Simulation summary

Si5CGe4 [R3m, no. 160] | PET-OMAD-S (machine-learned potential) | shear modulus (Hill average) 48.01 GPa | Young's modulus (Hill average) 121.8 GPa | elastic constant C11 148.0 GPa | elastic constant C12 55.36 GPa | elastic constant C13 48.30 GPa | elastic constant C33 191.6 GPa
SnGa2MgN4 [Pm, no. 6] | DFT-PBEsol | shear modulus (Hill average) 76.89 GPa | Young's modulus (Hill average) 197.4 GPa